Relaxed structures from a DFT study of Sc on Hf's site next to Sc on Hf's site in HfO2 (P21/c)

They can include metastable forms and reference structures, such as a clean host or a free molecule. Learned potentials proposed many of the starting structures, and made any amorphous part.

A periodic cell (Hf46O96Sc2), relaxed in HSE06:
144
Lattice="-4.2463 10.3485 -5.2284 4.2463 10.3485 5.2284 11.134 -5.1742 -5.2284" pbc="T T T"
Sc 7.711 7.61 -9.055
O 6.323 6.438 -7.934
O 6.644 3.86 -7.758
O 6.686 9.118 -7.733
O 8.524 1.692 -7.057
O 3.441 6.858 -7.06
Hf 5.091 2.791 -6.762
Hf 5.178 7.944 -6.768
Hf -0.012 7.99 -6.752
Hf 7.331 0.209 -6.314
Sc 7.233 5.23 -6.342
Hf 2.221 5.399 -6.321
Hf 2.224 10.555 -6.322
Hf 7.339 10.575 -6.333
O 8.444 6.914 -6.116
O 9.024 -0.892 -6.016
O 3.917 4.284 -6.009
O 9.064 4.281 -6.006
O -1.207 9.466 -6.006
O 3.932 9.451 -6.031
O 9.093 9.534 -6.028
O 10.861 -3.852 -5.383
O 10.904 1.343 -5.35
O 0.645 6.508 -5.351
O 5.763 11.696 -5.358
O 5.759 1.32 -5.344
O 5.785 6.5 -5.268
O 10.972 6.502 -5.337
O 0.644 11.676 -5.336
O 10.906 11.691 -5.335
O 6.221 3.832 -5.1
O 1.119 9.024 -5.115
O 6.246 9.047 -5.128
O 8.348 6.394 -4.769
O 2.965 11.246 -4.45
O 8.095 0.912 -4.443
O 2.954 6.066 -4.434
O -2.201 11.217 -4.372
O 8.081 11.252 -4.444
Hf 9.887 4.92 -4.184
Hf 4.656 10.143 -4.162
Hf 9.796 -0.213 -4.141
Hf 4.663 4.97 -4.137
Hf -0.487 10.155 -4.134
Hf 9.781 10.153 -4.133
Hf 9.829 15.331 -4.124
Hf 6.89 2.375 -3.702
Hf 12.046 2.358 -3.698
Hf 12.051 7.537 -3.693
Hf 1.765 7.558 -3.703
Hf 6.835 7.614 -3.706
Hf 1.77 12.72 -3.698
Hf 6.895 12.729 -3.712
Hf 12.019 12.719 -3.699
O 8.625 -1.71 -3.405
O 3.473 3.481 -3.384
O 8.558 3.594 -3.396
O -1.642 8.63 -3.409
O 3.484 8.651 -3.398
O 8.568 8.699 -3.39
O 3.468 13.844 -3.395
O 8.584 13.843 -3.403
O -1.673 13.724 -3.269
O 10.466 6.415 -2.755
O 5.331 1.255 -2.729
O 10.448 1.28 -2.743
O 0.208 6.429 -2.737
O 5.317 6.444 -2.704
O 0.183 11.619 -2.703
O 5.325 11.598 -2.738
O 10.447 11.589 -2.724
O 5.343 16.787 -2.733
O 5.807 -1.259 -2.501
O 0.685 3.918 -2.511
O 5.788 3.922 -2.484
O 10.939 3.91 -2.515
O 0.675 9.097 -2.495
O 5.813 9.072 -2.512
O 10.915 9.071 -2.497
O 0.69 14.263 -2.468
O 5.799 14.269 -2.504
O 7.72 6.736 -2.004
O 2.525 1.692 -1.817
O 7.66 1.705 -1.843
O 12.772 1.72 -1.822
O 2.518 6.873 -1.808
O 12.773 6.877 -1.825
O 2.535 12.046 -1.835
O 7.645 12.03 -1.837
O 2.535 17.215 -1.836
Hf 9.359 7.958 -1.556
Hf -0.895 2.808 -1.531
Hf 4.224 2.795 -1.516
Hf 9.353 2.822 -1.536
Hf -0.911 7.979 -1.536
Hf 4.22 7.958 -1.513
Hf 4.241 13.156 -1.529
Hf -0.832 13.192 -1.445
Hf 1.328 0.224 -1.055
Hf 1.32 5.381 -1.089
Hf 6.45 5.385 -1.086
Hf 11.6 5.386 -1.085
Hf 1.365 10.562 -1.1
Hf 6.46 10.558 -1.088
Hf 1.349 15.757 -1.077
O 8.14 4.26 -0.759
O 13.301 4.289 -0.785
O 8.139 9.398 -0.777
O 3.06 9.464 -0.79
O 3.045 14.631 -0.787
O 3.011 4.245 -0.736
O 4.877 6.486 -0.099
O 10.022 6.502 -0.131
O 4.898 11.673 -0.123
O 5.345 3.844 0.14
O 0.201 3.87 0.067
O 10.482 3.856 0.103
O 0.268 9.021 0.123
O 5.369 9.007 0.112
O 10.485 9.015 0.114
O 0.241 14.196 0.129
O 5.369 14.189 0.108
O 0.237 19.371 0.118
O 7.242 6.118 0.738
O 2.063 6.012 0.821
O 12.347 6.063 0.789
O 2.112 11.228 0.797
O 7.22 11.238 0.774
O 2.091 16.408 0.789
Hf 3.744 4.897 1.138
Hf 8.919 4.966 1.082
Hf 3.809 10.133 1.096
Hf 8.917 10.118 1.085
Hf 3.804 15.309 1.083
Hf 6.008 7.541 1.53
Hf 11.163 7.546 1.526
Hf 6.024 12.718 1.527
O 2.621 8.633 1.815
O 7.716 8.661 1.844
O 2.607 13.828 1.822
O 4.447 6.414 2.506
O 4.459 11.61 2.49
O 4.927 9.092 2.74
Hf 3.356 7.984 3.709

A periodic cell (Hf46O96Sc2, charge -2), relaxed in HSE06:
144
Lattice="-4.2463 10.3485 -5.2284 4.2463 10.3485 5.2284 11.134 -5.1742 -5.2284" pbc="T T T"
Hf 7.776 7.529 -8.909
O 6.172 6.475 -7.993
O 6.642 3.937 -7.743
O 6.681 9.107 -7.727
O 8.523 6.9 -7.058
O 8.536 1.693 -7.027
O 3.389 6.887 -7.042
Hf 5.151 2.817 -6.773
Hf 5.136 7.947 -6.754
Hf -0.015 7.977 -6.756
Hf 7.342 0.235 -6.335
Hf 2.216 5.386 -6.309
Sc 7.355 5.376 -6.312
Hf 2.219 10.561 -6.31
Hf 7.343 10.566 -6.315
O 9.053 -0.889 -6.021
O 3.917 4.294 -6.027
O 9.078 4.291 -6.009
O -1.19 9.475 -6.034
O 3.931 9.463 -6.023
O 9.051 9.477 -6.024
O 10.899 -3.841 -5.352
O 10.858 11.658 -5.37
O 5.768 1.318 -5.338
O 10.899 1.331 -5.34
O 0.639 6.508 -5.346
O 5.74 6.515 -5.321
O 10.903 6.506 -5.343
O 0.652 11.688 -5.346
O 5.763 11.678 -5.345
O 6.219 3.812 -5.101
O 1.12 9.015 -5.113
O 6.254 9.021 -5.116
O 8.081 0.876 -4.428
O 2.953 6.048 -4.429
O 8.095 6.064 -4.408
O -2.163 11.23 -4.44
O 2.958 11.222 -4.425
O 8.078 11.229 -4.429
Hf 4.694 4.964 -4.165
Hf 9.775 4.959 -4.161
Hf 9.796 -0.217 -4.141
Hf -0.464 10.118 -4.132
Hf 4.677 10.126 -4.147
Hf 9.821 10.163 -4.134
Hf 9.827 15.294 -4.122
Hf 6.892 2.371 -3.709
Hf 12.026 2.38 -3.701
Hf 1.77 7.541 -3.697
Hf 6.913 7.531 -3.721
Hf 12.022 7.543 -3.702
Hf 1.764 12.72 -3.696
Hf 6.902 12.72 -3.695
Sc 12.036 12.746 -3.677
O 8.603 -1.699 -3.407
O 3.488 3.47 -3.41
O 8.607 3.46 -3.404
O -1.608 8.644 -3.406
O 3.492 8.634 -3.412
O 8.62 8.653 -3.408
O -1.64 13.826 -3.415
O 3.485 13.81 -3.416
O 8.584 13.829 -3.41
O 5.326 1.256 -2.729
O 10.449 1.263 -2.731
O 0.217 6.418 -2.73
O 5.334 6.43 -2.722
O 10.459 6.434 -2.728
O 0.201 11.599 -2.729
O 5.321 11.605 -2.731
O 10.423 11.589 -2.703
O 5.326 16.779 -2.733
O 5.801 -1.253 -2.498
O 0.678 3.911 -2.489
O 5.805 3.919 -2.493
O 10.924 3.917 -2.496
O 0.705 9.09 -2.495
O 5.803 9.099 -2.501
O 10.946 9.085 -2.498
O 0.674 14.266 -2.497
O 5.792 14.269 -2.497
O 2.518 1.711 -1.818
O 7.641 1.707 -1.811
O 12.765 1.714 -1.818
O 2.527 6.88 -1.815
O 7.643 6.891 -1.809
O 12.779 6.872 -1.82
O 2.518 12.053 -1.818
O 7.639 12.064 -1.816
O 2.521 17.232 -1.824
Hf -0.891 2.802 -1.521
Hf 4.228 2.806 -1.529
Hf 9.358 2.802 -1.53
Hf -0.927 7.987 -1.538
Hf 4.241 7.977 -1.533
Hf 9.363 7.98 -1.536
Hf -0.923 13.144 -1.527
Hf 4.228 13.151 -1.525
Hf 1.323 0.202 -1.08
Hf 1.327 5.392 -1.083
Hf 6.459 5.393 -1.091
Hf 11.591 5.387 -1.082
Hf 1.327 10.556 -1.084
Hf 6.467 10.573 -1.092
Hf 1.321 15.753 -1.06
O 3.048 4.299 -0.793
O 8.17 4.297 -0.798
O 13.281 4.28 -0.789
O 3.056 9.471 -0.799
O 8.173 9.472 -0.797
O 3.043 14.637 -0.805
O 4.891 6.508 -0.116
O 10.008 6.499 -0.118
O 4.891 11.68 -0.117
O 0.237 3.847 0.121
O 5.364 3.849 0.119
O 10.479 3.84 0.117
O 0.263 9.021 0.122
O 5.368 9.016 0.112
O 10.485 9.007 0.114
O 0.234 14.187 0.122
O 5.357 14.192 0.116
O 0.226 19.385 0.081
O 2.084 6.062 0.797
O 7.204 6.05 0.797
O 12.327 6.053 0.796
O 2.087 11.229 0.795
O 7.203 11.226 0.799
O 2.072 16.384 0.787
Hf 3.794 4.959 1.095
Hf 8.918 4.959 1.087
Hf 3.795 10.13 1.086
Hf 8.926 10.134 1.082
Hf 3.76 15.321 1.083
Hf 6.019 7.546 1.528
Hf 11.155 7.542 1.525
Hf 6.021 12.728 1.531
O 2.61 8.645 1.822
O 7.737 8.637 1.813
O 2.612 13.802 1.819
O 4.451 6.436 2.493
O 4.452 11.598 2.497
O 4.932 9.087 2.717
Hf 3.36 7.977 3.722

A periodic cell (Hf46O96Sc2), relaxed in DD-r2SCAN (22% exact exchange):
144
Lattice="-4.2408 10.328 -5.2028 4.2408 10.328 5.2028 11.0645 -5.164 -5.2028" pbc="T T T"
Sc 7.645 7.597 -9.006
O 6.26 6.425 -7.888
O 6.594 3.855 -7.723
O 6.637 9.1 -7.695
O 8.446 1.711 -7.003
O 3.388 6.865 -7.007
Hf 5.048 2.784 -6.726
Hf 5.131 7.927 -6.731
Hf -0.032 7.972 -6.715
Hf 7.273 0.207 -6.282
Sc 7.182 5.223 -6.313
Hf 2.188 5.387 -6.288
Hf 2.191 10.532 -6.288
Hf 7.283 10.552 -6.3
O 8.367 6.927 -6.058
O 8.975 -0.869 -6.004
O 3.892 4.295 -5.994
O 9.018 4.297 -5.998
O -1.207 9.469 -5.991
O 3.905 9.45 -6.014
O 9.042 9.534 -6.014
O 10.784 -3.843 -5.349
O 5.706 1.321 -5.311
O 10.827 1.343 -5.317
O 0.618 6.497 -5.317
O 10.895 6.492 -5.306
O 0.617 11.656 -5.303
O 5.711 11.675 -5.325
O 10.829 11.671 -5.301
O 5.732 6.49 -5.239
O 6.181 3.824 -5.077
O 1.104 9.005 -5.092
O 6.203 9.03 -5.103
O 8.279 6.362 -4.727
O 8.028 0.894 -4.403
O 2.911 6.035 -4.393
O 2.922 11.206 -4.409
O 8.014 11.211 -4.404
O -2.217 11.177 -4.331
Hf 9.83 4.915 -4.163
Hf 9.737 -0.209 -4.119
Hf 4.628 4.964 -4.114
Hf -0.496 10.139 -4.111
Hf 4.622 10.126 -4.137
Hf 9.722 10.136 -4.111
Hf 9.769 15.305 -4.102
Hf 6.841 2.374 -3.682
Hf 11.973 2.357 -3.678
Hf 1.743 7.547 -3.683
Hf 11.978 7.527 -3.673
Hf 6.791 7.6 -3.689
Hf 1.748 12.699 -3.677
Hf 6.847 12.708 -3.692
Hf 11.947 12.698 -3.679
O 8.585 -1.723 -3.404
O 3.458 3.455 -3.382
O 8.513 3.577 -3.392
O -1.628 8.591 -3.411
O 3.469 8.615 -3.395
O 8.528 8.664 -3.389
O 3.453 13.799 -3.391
O 8.544 13.797 -3.402
O -1.667 13.686 -3.261
O 5.288 1.251 -2.709
O 10.38 1.276 -2.723
O 0.191 6.415 -2.716
O 5.277 6.43 -2.685
O 10.4 6.401 -2.736
O 0.167 11.595 -2.683
O 5.282 11.575 -2.717
O 10.38 11.565 -2.703
O 5.3 16.754 -2.712
O 5.776 -1.254 -2.491
O 0.679 3.913 -2.501
O 5.756 3.917 -2.474
O 10.883 3.904 -2.506
O 0.67 9.083 -2.486
O 5.781 9.058 -2.5
O 10.859 9.057 -2.489
O 0.682 14.236 -2.458
O 5.769 14.244 -2.494
O 7.665 6.737 -1.977
O 2.491 1.709 -1.789
O 7.603 1.719 -1.817
O 12.688 1.738 -1.793
O 2.484 6.879 -1.779
O 12.689 6.886 -1.796
O 2.501 12.043 -1.804
O 7.588 12.025 -1.809
O 2.5 17.202 -1.804
Hf -0.895 2.8 -1.521
Hf 4.199 2.787 -1.506
Hf 9.303 2.814 -1.525
Hf 4.195 7.941 -1.502
Hf 9.309 7.94 -1.546
Hf -0.91 7.961 -1.528
Hf 4.217 13.128 -1.519
Hf -0.834 13.162 -1.437
Hf 1.307 5.368 -1.082
Hf 6.41 5.371 -1.076
Hf 11.537 5.373 -1.078
Hf 1.352 10.539 -1.093
Hf 6.421 10.535 -1.081
Hf 1.335 15.722 -1.069
Hf 1.314 0.221 -1.049
O 8.107 4.267 -0.765
O 13.246 4.3 -0.798
O 8.106 9.396 -0.786
O 3.056 9.467 -0.803
O 3.04 14.624 -0.798
O 3.005 4.256 -0.746
O 4.842 6.474 -0.09
O 9.965 6.492 -0.123
O 4.865 11.652 -0.114
O 5.324 3.835 0.138
O 10.436 3.847 0.1
O 0.204 3.862 0.064
O 0.272 9.001 0.119
O 5.347 8.987 0.111
O 10.439 8.997 0.111
O 0.244 14.166 0.126
O 5.348 14.159 0.105
O 0.241 19.331 0.115
O 2.038 5.982 0.837
O 12.273 6.033 0.805
O 7.194 6.09 0.755
O 2.085 11.184 0.815
O 7.172 11.198 0.789
O 2.065 16.352 0.807
Hf 3.729 4.893 1.135
Hf 8.879 4.96 1.08
Hf 3.793 10.117 1.094
Hf 8.876 10.102 1.083
Hf 3.788 15.283 1.08
Hf 5.979 7.53 1.526
Hf 11.109 7.536 1.52
Hf 5.996 12.696 1.522
O 2.627 8.594 1.789
O 7.694 8.627 1.823
O 2.614 13.779 1.797
O 4.424 6.4 2.502
O 4.436 11.586 2.486
O 4.915 9.078 2.725
Hf 3.35 7.965 3.694

A periodic cell (Hf46O96Sc2, charge -2), relaxed in DD-r2SCAN (22% exact exchange):
144
Lattice="-4.2408 10.328 -5.2028 4.2408 10.328 5.2028 11.0645 -5.164 -5.2028" pbc="T T T"
Hf 7.712 7.517 -8.865
O 6.114 6.458 -7.947
O 6.594 3.929 -7.711
O 6.633 9.091 -7.695
O 8.458 1.712 -6.972
O 3.339 6.894 -6.99
O 8.447 6.908 -7.004
Hf 5.108 2.808 -6.74
Hf 5.093 7.929 -6.72
Hf -0.032 7.958 -6.722
Hf 7.286 0.231 -6.304
Hf 2.186 5.372 -6.278
Sc 7.297 5.361 -6.282
Hf 2.188 10.537 -6.28
Hf 7.288 10.542 -6.284
O 9.006 -0.867 -6.01
O 3.894 4.305 -6.015
O 9.033 4.305 -5.998
O -1.186 9.477 -6.023
O 3.908 9.465 -6.011
O 9.004 9.479 -6.014
O 10.825 -3.831 -5.32
O 5.718 1.318 -5.307
O 10.825 1.33 -5.308
O 0.615 6.497 -5.314
O 5.69 6.506 -5.291
O 10.829 6.495 -5.311
O 10.785 11.639 -5.337
O 0.627 11.667 -5.314
O 5.713 11.657 -5.314
O 6.182 3.804 -5.082
O 1.107 8.995 -5.093
O 6.215 9.001 -5.096
O 8.014 0.853 -4.387
O 2.913 6.016 -4.39
O 8.027 6.03 -4.364
O -2.179 11.188 -4.401
O 2.917 11.18 -4.385
O 8.011 11.186 -4.39
Hf 9.738 -0.213 -4.12
Hf 4.662 4.958 -4.144
Hf 9.717 4.952 -4.14
Hf -0.471 10.101 -4.112
Hf 4.644 10.11 -4.126
Hf 9.762 10.145 -4.114
Hf 9.769 15.267 -4.102
Hf 6.847 2.37 -3.692
Hf 11.955 2.378 -3.683
Hf 1.75 7.53 -3.679
Hf 6.866 7.52 -3.702
Hf 11.952 7.531 -3.685
Hf 1.744 12.698 -3.678
Hf 6.857 12.698 -3.677
Sc 11.963 12.724 -3.66
O 8.566 -1.715 -3.408
O 3.475 3.443 -3.41
O 8.571 3.431 -3.406
O -1.593 8.605 -3.408
O 3.48 8.597 -3.413
O 8.582 8.616 -3.409
O -1.626 13.777 -3.417
O 3.473 13.762 -3.417
O 8.547 13.781 -3.413
O 5.286 1.252 -2.71
O 10.385 1.258 -2.712
O 0.202 6.404 -2.711
O 5.294 6.415 -2.703
O 10.394 6.42 -2.709
O 0.186 11.574 -2.71
O 5.282 11.58 -2.712
O 10.358 11.563 -2.685
O 5.286 16.744 -2.714
O 5.773 -1.248 -2.491
O 0.674 3.906 -2.482
O 5.776 3.914 -2.487
O 10.871 3.912 -2.489
O 0.702 9.075 -2.489
O 5.775 9.083 -2.494
O 10.892 9.069 -2.492
O 0.671 14.24 -2.49
O 5.764 14.243 -2.49
O 2.488 1.728 -1.791
O 7.585 1.725 -1.783
O 12.684 1.732 -1.79
O 2.496 6.886 -1.788
O 7.585 6.899 -1.781
O 12.697 6.88 -1.793
O 2.487 12.05 -1.791
O 7.583 12.06 -1.789
O 2.49 17.218 -1.797
Hf -0.889 2.793 -1.513
Hf 4.206 2.797 -1.521
Hf 9.31 2.793 -1.522
Hf -0.925 7.969 -1.53
Hf 4.218 7.958 -1.525
Hf 9.315 7.961 -1.527
Hf -0.919 13.115 -1.519
Hf 4.206 13.122 -1.517
Hf 1.314 0.199 -1.076
Hf 1.316 5.378 -1.078
Hf 6.423 5.38 -1.086
Hf 11.53 5.373 -1.078
Hf 1.317 10.532 -1.079
Hf 6.431 10.548 -1.087
Hf 1.311 15.719 -1.055
O 3.046 4.311 -0.807
O 8.144 4.31 -0.813
O 13.23 4.293 -0.805
O 3.054 9.473 -0.813
O 8.146 9.473 -0.811
O 3.042 14.63 -0.819
O 4.861 6.498 -0.11
O 9.953 6.489 -0.112
O 4.861 11.659 -0.111
O 0.243 3.836 0.115
O 5.345 3.839 0.113
O 10.435 3.831 0.111
O 0.269 9 0.116
O 5.35 8.996 0.106
O 10.441 8.988 0.108
O 0.24 14.156 0.116
O 5.339 14.162 0.111
O 0.232 19.346 0.076
O 2.062 6.029 0.812
O 7.157 6.017 0.811
O 12.256 6.021 0.809
O 2.066 11.186 0.809
O 7.157 11.183 0.813
O 2.05 16.33 0.803
Hf 3.781 4.953 1.09
Hf 8.88 4.952 1.082
Hf 3.783 10.113 1.081
Hf 8.887 10.117 1.077
Hf 3.748 15.294 1.079
Hf 5.993 7.534 1.52
Hf 11.103 7.53 1.518
Hf 5.996 12.706 1.523
O 2.618 8.607 1.794
O 7.72 8.6 1.786
O 2.62 13.753 1.791
O 4.431 6.422 2.486
O 4.432 11.573 2.49
O 4.923 9.072 2.699
Hf 3.357 7.959 3.704

A periodic cell (Hf46O96Sc2), relaxed in r2SCAN:
144
Lattice="-4.2421 10.3633 -5.2226 4.2421 10.3633 5.2226 11.0983 -5.1817 -5.2226" pbc="T T T"
Sc 7.674 7.618 -9.04
O 6.283 6.447 -7.919
O 6.626 3.868 -7.751
O 6.668 9.132 -7.722
O 8.478 1.717 -7.027
O 3.408 6.89 -7.031
Hf 5.072 2.799 -6.75
Hf 5.155 7.959 -6.754
Hf -0.019 8.005 -6.739
Hf 7.298 0.213 -6.308
Sc 7.206 5.245 -6.335
Hf 2.202 5.411 -6.314
Hf 2.205 10.573 -6.314
Hf 7.307 10.594 -6.326
O 8.385 6.963 -6.077
O 9.004 -0.871 -6.03
O 3.91 4.311 -6.02
O 9.05 4.314 -6.026
O -1.201 9.502 -6.017
O 3.923 9.484 -6.04
O 9.072 9.569 -6.041
O 10.813 -3.856 -5.372
O 5.725 1.327 -5.333
O 10.857 1.348 -5.34
O 0.624 6.52 -5.34
O 5.745 6.515 -5.26
O 10.925 6.514 -5.328
O 0.623 11.696 -5.325
O 5.729 11.717 -5.347
O 10.859 11.712 -5.324
O 6.206 3.837 -5.094
O 1.118 9.035 -5.11
O 6.228 9.063 -5.121
O 8.301 6.372 -4.725
O 8.055 0.897 -4.417
O 2.925 6.055 -4.407
O 2.937 11.244 -4.423
O 8.041 11.249 -4.419
O -2.213 11.215 -4.347
Hf 9.863 4.925 -4.177
Hf 4.639 10.156 -4.151
Hf 9.767 -0.215 -4.133
Hf 4.646 4.977 -4.128
Hf -0.49 10.169 -4.125
Hf 9.753 10.166 -4.125
Hf 9.8 15.352 -4.116
Hf 6.861 2.377 -3.698
Hf 12.006 2.359 -3.694
Hf 12.01 7.546 -3.688
Hf 1.75 7.569 -3.699
Hf 6.808 7.624 -3.705
Hf 1.756 12.738 -3.693
Hf 6.867 12.747 -3.707
Hf 11.979 12.737 -3.696
O 8.609 -1.73 -3.42
O 3.47 3.466 -3.398
O 8.538 3.587 -3.41
O -1.627 8.618 -3.428
O 3.481 8.644 -3.412
O 8.553 8.694 -3.406
O 3.465 13.845 -3.408
O 8.568 13.844 -3.418
O -1.667 13.731 -3.274
O 5.302 1.255 -2.721
O 10.405 1.279 -2.736
O 0.193 6.436 -2.729
O 10.425 6.42 -2.747
O 5.289 6.451 -2.698
O 0.168 11.634 -2.695
O 5.295 11.613 -2.729
O 10.405 11.603 -2.716
O 5.313 16.81 -2.725
O 5.797 -1.257 -2.499
O 0.688 3.927 -2.508
O 5.777 3.931 -2.481
O 10.917 3.917 -2.512
O 0.68 9.114 -2.494
O 5.802 9.09 -2.508
O 10.892 9.088 -2.496
O 0.692 14.285 -2.464
O 5.79 14.293 -2.501
O 7.685 6.765 -1.979
O 2.501 1.716 -1.793
O 7.624 1.726 -1.821
O 12.722 1.745 -1.798
O 2.495 6.904 -1.783
O 12.722 6.91 -1.8
O 2.512 12.085 -1.809
O 7.609 12.068 -1.813
O 2.51 17.262 -1.808
Hf 9.335 7.973 -1.551
Hf -0.893 2.814 -1.525
Hf 4.212 2.801 -1.51
Hf 9.329 2.829 -1.529
Hf -0.908 7.993 -1.533
Hf 4.209 7.972 -1.506
Hf 4.231 13.178 -1.523
Hf -0.832 13.211 -1.439
Hf 1.318 0.227 -1.055
Hf 1.31 5.391 -1.088
Hf 6.425 5.395 -1.082
Hf 11.563 5.397 -1.084
Hf 1.356 10.58 -1.099
Hf 6.436 10.576 -1.087
Hf 1.339 15.781 -1.075
O 3.012 4.271 -0.751
O 8.127 4.284 -0.773
O 13.276 4.316 -0.804
O 8.126 9.431 -0.793
O 3.064 9.501 -0.809
O 3.047 14.674 -0.805
O 4.85 6.497 -0.093
O 9.984 6.516 -0.126
O 4.873 11.693 -0.117
O 5.339 3.848 0.141
O 0.207 3.875 0.067
O 10.463 3.86 0.103
O 0.278 9.03 0.121
O 5.363 9.017 0.113
O 10.467 9.027 0.113
O 0.249 14.214 0.129
O 5.364 14.207 0.108
O 0.245 19.397 0.117
O 2.044 6.001 0.843
O 7.21 6.107 0.762
O 12.302 6.053 0.811
O 2.09 11.221 0.821
O 7.188 11.235 0.795
O 2.069 16.407 0.813
Hf 3.737 4.903 1.142
Hf 8.899 4.972 1.086
Hf 3.803 10.146 1.099
Hf 8.897 10.132 1.089
Hf 3.797 15.33 1.086
Hf 5.988 7.551 1.53
Hf 11.13 7.556 1.524
Hf 6.006 12.735 1.525
O 2.629 8.623 1.793
O 7.708 8.655 1.825
O 2.616 13.825 1.801
O 4.427 6.42 2.508
O 4.439 11.624 2.493
O 4.925 9.109 2.737
Hf 3.353 7.998 3.709

A periodic cell (Hf46O96Sc2, charge -2), relaxed in r2SCAN:
144
Lattice="-4.2421 10.3633 -5.2226 4.2421 10.3633 5.2226 11.0983 -5.1817 -5.2226" pbc="T T T"
Hf 7.743 7.539 -8.901
O 6.139 6.479 -7.978
O 6.624 3.942 -7.737
O 6.664 9.123 -7.722
O 8.491 1.718 -6.996
O 3.36 6.918 -7.014
O 8.479 6.933 -7.028
Hf 5.133 2.822 -6.764
Hf -0.019 7.99 -6.746
Hf 5.117 7.961 -6.744
Hf 7.311 0.237 -6.329
Hf 2.2 5.396 -6.304
Sc 7.321 5.386 -6.309
Hf 2.202 10.578 -6.306
Hf 7.313 10.583 -6.31
O 9.035 -0.869 -6.035
O 3.912 4.32 -6.041
O 9.061 4.321 -6.023
O -1.182 9.509 -6.047
O 3.925 9.498 -6.036
O 9.033 9.513 -6.039
O 10.816 11.68 -5.358
O 10.854 -3.843 -5.342
O 5.736 1.323 -5.329
O 10.855 1.336 -5.331
O 0.622 6.52 -5.337
O 5.708 6.529 -5.312
O 10.859 6.518 -5.333
O 0.633 11.708 -5.337
O 5.732 11.698 -5.336
O 6.207 3.816 -5.099
O 1.121 9.025 -5.111
O 6.241 9.032 -5.114
O 8.041 0.856 -4.402
O 2.929 6.037 -4.404
O 8.054 6.051 -4.379
O -2.175 11.226 -4.415
O 2.932 11.218 -4.4
O 8.039 11.224 -4.404
Hf 4.681 4.97 -4.157
Hf 9.747 4.964 -4.155
Hf 9.769 -0.219 -4.134
Hf -0.463 10.131 -4.126
Hf 4.663 10.14 -4.14
Hf 9.793 10.175 -4.128
Hf 9.8 15.315 -4.116
Hf 6.866 2.372 -3.707
Hf 11.987 2.382 -3.7
Hf 6.886 7.541 -3.718
Hf 1.758 7.55 -3.695
Hf 11.984 7.552 -3.7
Hf 1.752 12.737 -3.694
Hf 6.877 12.737 -3.693
Sc 11.994 12.762 -3.678
O 8.59 -1.721 -3.424
O 8.594 3.443 -3.422
O 3.487 3.455 -3.425
O -1.594 8.635 -3.422
O 3.491 8.626 -3.428
O 8.606 8.645 -3.425
O -1.626 13.824 -3.432
O 3.485 13.81 -3.433
O 8.57 13.828 -3.428
O 5.299 1.256 -2.723
O 10.409 1.262 -2.725
O 0.203 6.426 -2.724
O 5.307 6.436 -2.715
O 10.419 6.441 -2.722
O 0.188 11.613 -2.723
O 5.294 11.619 -2.725
O 10.382 11.602 -2.697
O 5.299 16.801 -2.726
O 5.793 -1.252 -2.498
O 0.683 3.919 -2.489
O 5.797 3.928 -2.494
O 10.903 3.926 -2.497
O 0.711 9.107 -2.496
O 5.796 9.115 -2.501
O 10.925 9.101 -2.499
O 0.681 14.29 -2.497
O 5.785 14.292 -2.498
O 2.498 1.734 -1.795
O 7.607 1.731 -1.788
O 12.717 1.738 -1.795
O 2.506 6.91 -1.793
O 7.607 6.923 -1.786
O 12.731 6.903 -1.797
O 2.497 12.091 -1.796
O 7.605 12.101 -1.795
O 2.5 17.277 -1.801
Hf -0.887 2.808 -1.517
Hf 4.219 2.812 -1.525
Hf 9.336 2.808 -1.526
Hf -0.923 8.001 -1.534
Hf 4.231 7.991 -1.528
Hf 9.341 7.993 -1.532
Hf -0.917 13.166 -1.523
Hf 4.22 13.172 -1.521
Hf 1.316 0.205 -1.081
Hf 1.319 5.402 -1.084
Hf 6.438 5.403 -1.091
Hf 11.556 5.397 -1.084
Hf 1.32 10.573 -1.085
Hf 6.446 10.59 -1.093
Hf 1.315 15.778 -1.061
O 3.053 4.326 -0.812
O 8.162 4.324 -0.818
O 13.259 4.308 -0.81
O 3.06 9.506 -0.818
O 8.164 9.506 -0.816
O 3.049 14.68 -0.825
O 4.869 6.521 -0.112
O 9.972 6.512 -0.114
O 4.869 11.7 -0.113
O 0.248 3.849 0.118
O 10.463 3.843 0.113
O 5.361 3.852 0.115
O 0.272 9.03 0.118
O 5.365 9.027 0.109
O 10.469 9.018 0.111
O 0.244 14.204 0.118
O 5.355 14.209 0.113
O 0.235 19.413 0.079
O 2.067 6.05 0.817
O 7.174 6.038 0.816
O 12.284 6.041 0.814
O 2.071 11.224 0.814
O 7.175 11.222 0.818
O 2.056 16.385 0.808
Hf 3.79 4.965 1.096
Hf 8.901 4.964 1.088
Hf 3.791 10.143 1.087
Hf 8.908 10.147 1.083
Hf 3.757 15.341 1.084
Hf 6.003 7.555 1.524
Hf 11.125 7.551 1.522
Hf 6.005 12.744 1.527
O 2.62 8.637 1.799
O 7.732 8.629 1.791
O 2.622 13.8 1.796
O 4.433 6.443 2.494
O 4.434 11.611 2.498
O 4.934 9.103 2.712
Hf 3.36 7.991 3.72
